Simulation summary

Crystal; Space group; Method; Remark; Heat of formation [eV atom⁻¹]
Ti2Pb; No. 63; LDA; doubtful: it includes the strain energy of another functional's geometry; -0.10